Relaxed structures from a DFT study of SiHI2 adsorbed on Si-terminated Mo3Si(110) precovered with 8.9 Cl per nm²

They can include metastable forms and reference structures, such as a clean host or a free molecule. Learned potentials proposed many of the starting structures, and made any amorphous part.

A slab (Cl12HI2Mo48Si25), relaxed in rev-vdW-DF2 with the first 32 atoms held:
88
Lattice="11.9807 0 0 -3.9936 11.2955 0 0 0 25" pbc="T T F"
Si 5.99 0 6
Si 9.984 1.412 6
Si 1.997 2.824 6
Si 5.99 4.236 6
Si -1.997 5.648 6
Si 1.997 7.06 6
Si 5.99 8.472 6
Si -1.997 9.884 6
Mo 0.499 0.706 6.865
Mo 3.494 0.706 6.865
Mo -0.499 3.53 6.865
Mo 8.486 3.53 6.865
Mo 4.493 6.354 6.865
Mo 7.488 6.354 6.865
Mo 0.499 9.178 6.865
Mo 3.494 9.178 6.865
Mo 7.987 0.706 7.729
Mo 5.99 2.118 7.729
Mo 3.994 3.53 7.729
Mo 1.997 4.942 7.729
Mo 0 6.354 7.729
Mo -1.997 7.766 7.729
Mo 7.987 9.178 7.729
Mo 5.99 10.589 7.729
Mo 1.498 2.118 8.594
Mo 10.483 2.118 8.594
Mo 6.489 4.942 8.594
Mo 9.485 4.942 8.594
Mo 2.496 7.766 8.594
Mo 5.491 7.766 8.594
Mo -1.498 10.589 8.594
Mo 1.498 10.589 8.594
Si 4.004 1.421 9.437
Si 8.002 2.833 9.426
Si 0.022 4.256 9.401
Si 3.976 5.652 9.438
Si 0.011 8.445 9.425
Si 4.003 9.906 9.411
Si 11.961 0.013 9.457
Si 7.994 7.044 9.462
Mo 6.558 0.791 10.325
Mo 5.452 3.487 10.315
Mo 2.538 3.583 10.32
Mo -2.513 9.131 10.299
Mo 6.524 9.226 10.315
Mo 9.438 0.601 10.44
Mo 1.467 6.301 10.412
Mo -1.459 6.392 10.395
Mo 9.996 3.545 11.041
Mo 1.98 0.708 11.144
Mo 0.022 2.134 11.118
Mo 5.978 6.342 11.122
Mo 4.023 7.802 11.12
Mo 1.997 9.216 11.066
Mo -0.027 10.601 11.07
Mo 7.993 4.958 11.186
Mo 4.401 2.042 12.036
Mo 7.583 2.343 11.997
Mo 0.352 4.763 12.033
Mo 3.609 5.019 12.042
Mo 8.434 7.812 12.046
Mo -0.477 7.91 12.06
Mo 7.608 10.544 12.071
Mo 4.305 10.337 12.166
Si 1.919 11.29 12.639
Si 10.047 1.51 12.732
Si 2.171 7.108 12.742
Si 2.026 2.809 12.818
Si 5.997 8.402 12.832
Si 5.88 4.145 12.863
Si -1.975 9.919 12.854
Cl 8.58 5.766 13.574
Si -1.388 6.68 14.002
Cl 11.176 0.376 14.304
Cl 8.676 2.387 14.294
Cl 1.08 8.267 14.282
Cl 5.119 0.892 14.422
Cl 3.126 5.877 14.382
Cl -0.264 4.825 14.458
Cl 4.087 10.43 14.507
Cl 1.934 2.522 14.905
Cl 6.107 7.914 14.878
Cl -1.698 10.257 14.926
Cl 6.048 4.343 14.957
Si -2.04 7.16 16.287
H 8.782 8.091 16.334
I 9.187 5.016 17.249
I -0.223 8.023 17.697

A slab (Cl12HI2Mo48Si25), relaxed in rev-vdW-DF2 with the first 32 atoms held:
88
Lattice="11.9807 0 0 -3.9936 11.2955 0 0 0 25" pbc="T T F"
Si 5.99 0 6
Si 9.984 1.412 6
Si 1.997 2.824 6
Si 5.99 4.236 6
Si -1.997 5.648 6
Si 1.997 7.06 6
Si 5.99 8.472 6
Si -1.997 9.884 6
Mo 0.499 0.706 6.865
Mo 3.494 0.706 6.865
Mo -0.499 3.53 6.865
Mo 8.486 3.53 6.865
Mo 4.493 6.354 6.865
Mo 7.488 6.354 6.865
Mo 0.499 9.178 6.865
Mo 3.494 9.178 6.865
Mo 7.987 0.706 7.729
Mo 5.99 2.118 7.729
Mo 3.994 3.53 7.729
Mo 1.997 4.942 7.729
Mo 0 6.354 7.729
Mo -1.997 7.766 7.729
Mo 7.987 9.178 7.729
Mo 5.99 10.589 7.729
Mo 1.498 2.118 8.594
Mo 10.483 2.118 8.594
Mo 6.489 4.942 8.594
Mo 9.485 4.942 8.594
Mo 2.496 7.766 8.594
Mo 5.491 7.766 8.594
Mo -1.498 10.589 8.594
Mo 1.498 10.589 8.594
Si 4.014 1.431 9.442
Si 7.967 2.821 9.398
Si 7.995 7.037 9.426
Si -0.011 8.446 9.416
Si 4.004 9.912 9.407
Si 7.982 11.275 9.419
Si 0.012 4.259 9.454
Si 3.986 5.649 9.452
Mo 9.47 0.641 10.309
Mo 6.541 0.785 10.315
Mo -2.536 9.071 10.33
Mo 6.523 9.219 10.306
Mo 5.418 3.506 10.378
Mo 2.532 3.571 10.383
Mo 1.465 6.288 10.426
Mo -1.399 6.409 10.446
Mo 7.97 4.925 11.044
Mo 1.994 0.678 11.056
Mo 0.011 2.113 11.129
Mo 10.011 3.501 11.08
Mo 4.007 7.811 11.086
Mo 1.992 9.219 11.065
Mo -0.005 10.579 11.127
Mo 5.953 6.357 11.216
Mo 7.744 2.262 11.991
Mo 8.258 7.591 12.016
Mo 4.422 10.485 12.017
Mo 7.536 10.687 12.026
Mo 3.425 5.113 12.12
Mo 4.411 1.968 12.244
Mo 0.564 4.731 12.172
Mo -0.331 7.996 12.184
Si -2.006 9.918 12.644
Si 5.978 0.035 12.681
Si 9.772 5.636 12.717
Si 10.029 1.339 12.831
Si 5.99 3.824 12.834
Si 2.162 7.435 12.832
Si 1.981 2.422 12.895
Si 5.995 8.655 12.854
Cl 5.34 5.674 13.759
Cl 2.046 4.89 14.117
Cl -1.06 4.633 14.233
Cl 7.575 3.337 14.347
Cl 8.502 6.731 14.348
Cl -3.281 10.226 14.345
Cl 3.325 10.819 14.327
Cl -0.504 7.857 14.5
Si 4.698 1.811 14.845
Cl 1.289 2.063 14.836
Cl 2.639 7.739 14.843
Cl 10.092 1.401 14.939
Cl 5.854 8.535 14.963
H 6.084 1.589 15.316
I -0.201 11.038 15.951
I 4.22 3.662 16.509

A slab (Cl12HI2Mo48Si25), relaxed in rev-vdW-DF2 with the first 32 atoms held:
88
Lattice="11.9807 0 0 -3.9936 11.2955 0 0 0 25" pbc="T T F"
Si 5.99 0 6
Si 9.984 1.412 6
Si 1.997 2.824 6
Si 5.99 4.236 6
Si -1.997 5.648 6
Si 1.997 7.06 6
Si 5.99 8.472 6
Si -1.997 9.884 6
Mo 0.499 0.706 6.865
Mo 3.494 0.706 6.865
Mo -0.499 3.53 6.865
Mo 8.486 3.53 6.865
Mo 4.493 6.354 6.865
Mo 7.488 6.354 6.865
Mo 0.499 9.178 6.865
Mo 3.494 9.178 6.865
Mo 7.987 0.706 7.729
Mo 5.99 2.118 7.729
Mo 3.994 3.53 7.729
Mo 1.997 4.942 7.729
Mo 0 6.354 7.729
Mo -1.997 7.766 7.729
Mo 7.987 9.178 7.729
Mo 5.99 10.589 7.729
Mo 1.498 2.118 8.594
Mo 10.483 2.118 8.594
Mo 6.489 4.942 8.594
Mo 9.485 4.942 8.594
Mo 2.496 7.766 8.594
Mo 5.491 7.766 8.594
Mo -1.498 10.589 8.594
Mo 1.498 10.589 8.594
Si 4.008 1.431 9.41
Si 7.976 2.796 9.411
Si 0.012 4.262 9.396
Si 3.993 5.672 9.441
Si -0.008 8.434 9.444
Si 4.007 9.897 9.42
Si 7.956 11.259 9.43
Si 7.972 7.043 9.459
Mo 5.454 3.48 10.309
Mo 2.548 3.666 10.338
Mo -2.549 9.105 10.341
Mo 9.453 0.638 10.356
Mo 6.504 0.776 10.37
Mo 1.39 6.287 10.4
Mo -1.464 6.419 10.396
Mo 6.497 9.193 10.421
Mo 2.003 0.738 10.992
Mo 0.027 2.163 11.059
Mo 9.982 3.514 11.074
Mo 7.954 4.877 11.099
Mo 4.016 7.782 11.108
Mo 1.981 9.203 11.089
Mo -0.051 10.551 11.088
Mo 5.991 6.325 11.226
Mo 4.431 1.992 12.008
Mo 7.565 10.781 12.05
Mo 7.63 2.154 12.07
Mo 3.676 5.176 12.146
Mo 8.487 7.626 12.107
Mo 4.323 10.51 12.069
Mo 0.331 4.678 12.162
Mo -0.551 7.895 12.212
Si 2.002 2.761 12.616
Si 2.103 7.119 12.63
Si -2.016 10.109 12.675
Si 10.185 1.558 12.764
Si 5.971 4.035 12.806
Si 9.852 5.396 12.799
Si 1.713 11.181 12.834
Si 6.038 9.259 13.371
Cl 6.525 7.036 13.59
Cl 7.73 0.596 14.1
Cl -2.111 8.162 14.149
Cl 3.153 2.249 14.346
Cl 1.007 7.645 14.356
Cl -3.091 11.057 14.36
Cl 0.543 4.5 14.49
Cl 3.66 5.515 14.497
Cl 10.417 1.941 14.811
Cl 9.433 5.216 14.839
Cl 0.95 10.832 14.794
Cl 6.427 3.898 14.859
Si 5.98 9.461 15.777
H 6.207 10.865 16.214
I 3.751 8.819 16.605
I 7.645 8.078 16.972

A slab (Cl12Mo48Si24), relaxed in rev-vdW-DF2 with the first 32 atoms held:
84
Lattice="11.9807 0 0 -3.9936 11.2955 0 0 0 25" pbc="T T F"
Si 5.99 0 6
Si 9.984 1.412 6
Si 1.997 2.824 6
Si 5.99 4.236 6
Si -1.997 5.648 6
Si 1.997 7.06 6
Si 5.99 8.472 6
Si -1.997 9.884 6
Mo 0.499 0.706 6.865
Mo 3.494 0.706 6.865
Mo -0.499 3.53 6.865
Mo 8.486 3.53 6.865
Mo 4.493 6.354 6.865
Mo 7.488 6.354 6.865
Mo 0.499 9.178 6.865
Mo 3.494 9.178 6.865
Mo 7.987 0.706 7.729
Mo 5.99 2.118 7.729
Mo 3.994 3.53 7.729
Mo 1.997 4.942 7.729
Mo 0 6.354 7.729
Mo -1.997 7.766 7.729
Mo 7.987 9.178 7.729
Mo 5.99 10.589 7.729
Mo 1.498 2.118 8.594
Mo 10.483 2.118 8.594
Mo 6.489 4.942 8.594
Mo 9.485 4.942 8.594
Mo 2.496 7.766 8.594
Mo 5.491 7.766 8.594
Mo -1.498 10.589 8.594
Mo 1.498 10.589 8.594
Si 11.957 0.012 9.448
Si 4.004 1.416 9.447
Si 8.01 2.802 9.405
Si 0.012 4.261 9.417
Si 3.97 5.66 9.448
Si 7.997 7.064 9.447
Si 0.023 8.45 9.405
Si 4.005 9.909 9.417
Mo 6.554 0.791 10.344
Mo 5.445 3.489 10.313
Mo 2.536 3.582 10.334
Mo -1.433 6.439 10.344
Mo -2.542 9.137 10.312
Mo 6.529 9.23 10.333
Mo 9.438 0.628 10.444
Mo 1.451 6.276 10.443
Mo 1.995 0.701 11.133
Mo 0.041 2.148 11.127
Mo 10.004 3.553 11.086
Mo 7.953 4.931 11.082
Mo 5.989 6.349 11.133
Mo 4.034 7.796 11.128
Mo 2.016 9.2 11.087
Mo -0.034 10.578 11.083
Mo 4.431 2.074 12.036
Mo 7.599 2.377 12.009
Mo 8.424 7.724 12.037
Mo -0.388 8.024 12.009
Mo 3.614 5.005 12.052
Mo 7.606 10.649 12.052
Mo 0.309 4.684 12.155
Mo 4.304 10.331 12.155
Si 9.909 5.62 12.637
Si 1.922 11.269 12.636
Si 10.058 1.504 12.753
Si 2.052 2.769 12.841
Si 2.072 7.151 12.754
Si 6.046 8.418 12.843
Si 5.97 4.231 12.859
Si -2.017 9.878 12.86
Cl 11.165 0.382 14.337
Cl 8.649 2.369 14.308
Cl 3.177 6.025 14.338
Cl 0.664 8.017 14.308
Cl 5.139 0.881 14.404
Cl 9.132 6.53 14.404
Cl 0.057 4.783 14.489
Cl 4.052 10.432 14.49
Cl 2.103 2.381 14.898
Cl 6.163 4.491 14.936
Cl 6.094 8.026 14.899
Cl -1.823 10.139 14.937
